First-principles data

Within DFT-HSE06, calcite-type GaBO<sub>3</sub> in R-3c, no. 167 (temperature: 300) is found to have a highest principal lattice thermal conductivity at room temperature from the Peierls–Boltzmann equation with the HSE06 hybrid functional of 15.87 W/m·K, an average lattice thermal conductivity without isotope scattering at room temperature from the Boltzmann transport equation using HSE06 of 15.92 W/m·K, a 4-phonon scattering normalised by total scattering for heat-transporting modes at room temperature (phonon Boltzmann equation, HSE06 hybrid DFT) of 3.0 %, a cutoff MFP giving half of the total lattice thermal conductivity at room temperature by the BTE with the HSE06 hybrid functional of 35.1 nm, a lattice thermal conductivity along the a axis at room temperature from the Boltzmann transport equation with HSE06 of 15.51 W/m·K and a bb component of the lattice thermal conductivity tensor at room temperature (BTE with HSE06 force constants) of 15.51 W/m·K.
Bi<sub>2</sub>Te in P-3m1, no. 164 was studied in r²SCAN+rVV10, where its formation energy equals -0.15 eV/atom.
Ga<sub>4</sub>Si<sub>2</sub>As<sub>2</sub>TeSe<sub>3</sub> in P3m1, no. 156 was studied in vdW-DF3-opt2, where its magnetic moment equals 0.00 μB per atom.
Rb2Sn5As6 in I-43m was studied in r²SCAN+rVV10, where its bulk modulus B<sub>0</sub> equals 27 GPa.